Calculated properties

[r2SCAN+rVV10] Cs2CuSb (Cmcm): Sb 5p PDOS per atom integrated over occupied states = 4.6, centroid of the occupied Sb 5p PDOS (E_VBM = 0) = -1.32 eV
[DFT (r2SCAN)] monoclinic Zr2GaSi (P21/m, monoclinic): Zr 4d PDOS per atom integrated over occupied states = 3.1, occupied Zr 4d band center relative to the Fermi level = -1.88 eV, Ga 4s PDOS per atom integrated over occupied states = 1.1, occupied Ga 4s band center relative to the Fermi level = -6.89 eV, Ga 4p PDOS per atom integrated over occupied states = 2.4, occupied Ga 4p band center relative to the Fermi level = -2.80 eV
[DFT (r2SCAN)] Sc5Au4Ga (P4/mmm): Ga 4p PDOS per atom integrated over occupied states = 2.6, occupied Ga 4p band center relative to the Fermi level = -2.56 eV
[r2SCAN+rVV10] CsKNaSb (P-3m1): Sb 5p PDOS per atom integrated over occupied states = 4.7, centroid of the occupied Sb 5p PDOS (E_VBM = 0) = -0.45 eV
[DFT (r2SCAN)] trigonal YScNi2Ga2 (P-3m1, trigonal): Y 4d PDOS per atom integrated over occupied states = 2.0, occupied Y 4d band center relative to the Fermi level = -2.20 eV, Sc 3d PDOS per atom integrated over occupied states = 1.9, occupied Sc 3d band center relative to the Fermi level = -2.11 eV, Ni 3d PDOS per atom integrated over occupied states = 8.8, occupied Ni 3d band center relative to the Fermi level = -1.80 eV
[DFT (r2SCAN)] tetragonal Y2Ag3ZnAl4 (P-4m2, tetragonal): Y 4d PDOS per atom integrated over occupied states = 2.1, occupied Y 4d band center relative to the Fermi level = -1.95 eV, Ag 4d PDOS per atom integrated over occupied states = 9.7, occupied Ag 4d band center relative to the Fermi level = -5.81 eV, Zn 3d PDOS per atom integrated over occupied states = 9.9, occupied Zn 3d band center relative to the Fermi level = -7.54 eV
[DFT (r2SCAN)] orthorhombic HfTi2NiRh2Al3 (Amm2, orthorhombic): Rh 4d PDOS per atom integrated over occupied states = 8.3, occupied Rh 4d band center relative to the Fermi level = -3.21 eV, Al 3p PDOS per atom integrated over occupied states = 2.4, occupied Al 3p band center relative to the Fermi level = -3.11 eV
[DFT (r2SCAN)] monoclinic Zr6Ga2C (P21/c, monoclinic): C 2p PDOS per atom integrated over occupied states = 3.3, occupied C 2p band center relative to the Fermi level = -3.18 eV
[DFT (r2SCAN)] tetragonal Hf2Rh2In (P4/mbm, tetragonal): Hf 5d PDOS per atom integrated over occupied states = 2.9, occupied Hf 5d band center relative to the Fermi level = -2.68 eV, Rh 4d PDOS per atom integrated over occupied states = 8.3, occupied Rh 4d band center relative to the Fermi level = -2.89 eV, In 5s PDOS per atom integrated over occupied states = 1.1, occupied In 5s band center relative to the Fermi level = -6.15 eV
[r2SCAN+rVV10] monoclinic Rb3Y2InS6 (C2/m, monoclinic): S 3p PDOS per atom integrated over occupied states = 4.9, centroid of the occupied S 3p PDOS (E_VBM = 0) = -1.31 eV
[r2SCAN+rVV10] orthorhombic GeSeS (Pmm2, orthorhombic): Ge 4s PDOS per atom integrated over occupied states = 1.2, centroid of the occupied Ge 4s PDOS (E_VBM = 0) = -10.79 eV, Ge 4p PDOS per atom integrated over occupied states = 2.2, Se 4p PDOS per atom integrated over occupied states = 4.3, centroid of the occupied Se 4p PDOS (E_VBM = 0) = -3.24 eV, S 3p PDOS per atom integrated over occupied states = 4.5
[r2SCAN+rVV10] I4Cl (P1): I 5p PDOS per atom integrated over occupied states = 4.9, centroid of the occupied I 5p PDOS (E_VBM = 0) = -2.18 eV, Cl 3p PDOS per atom integrated over occupied states = 5.4, centroid of the occupied Cl 3p PDOS (E_VBM = 0) = -2.36 eV
[DFT (r2SCAN)] cubic Ni2CuSn (Fm-3m, cubic): Sn 5p PDOS per atom integrated over occupied states = 3.2, occupied Sn 5p band center relative to the Fermi level = -4.38 eV
[DFT (r2SCAN)] tetragonal Ca2Pd3AgSb4 (P-4m2, tetragonal): Pd 4d PDOS per atom integrated over occupied states = 9.4, occupied Pd 4d band center relative to the Fermi level = -3.36 eV, Ag 4d PDOS per atom integrated over occupied states = 9.8, occupied Ag 4d band center relative to the Fermi level = -5.23 eV, Sb 5s PDOS per atom integrated over occupied states = 1.7, occupied Sb 5s band center relative to the Fermi level = -9.63 eV
[DFT (r2SCAN)] orthorhombic Y2PtZn (Amm2, orthorhombic): Y 4d PDOS per atom integrated over occupied states = 2.2, occupied Y 4d band center relative to the Fermi level = -2.09 eV, Pt 5d PDOS per atom integrated over occupied states = 9.0, occupied Pt 5d band center relative to the Fermi level = -3.51 eV, Zn 3d PDOS per atom integrated over occupied states = 9.9, occupied Zn 3d band center relative to the Fermi level = -7.45 eV
[DFT (r2SCAN)] monoclinic RaTi(AsO4)2 (C2/m, monoclinic): Ti 3d PDOS per atom integrated over occupied states = 1.9, centroid of the occupied Ti 3d PDOS (E_VBM = 0) = -3.32 eV, As 4s PDOS per atom integrated over occupied states = 0.5, centroid of the occupied As 4s PDOS (E_VBM = 0) = -8.12 eV, As 4p PDOS per atom integrated over occupied states = 1.1, centroid of the occupied As 4p PDOS (E_VBM = 0) = -4.42 eV